Computed values

When a (010)-oriented K<sub>2</sub>Ti<sub>2</sub>O<sub>5</sub> surface (C2/m) (5.7 Å film) is calculated with PBEsol, the surface formation energy is 0.6 J/m^2.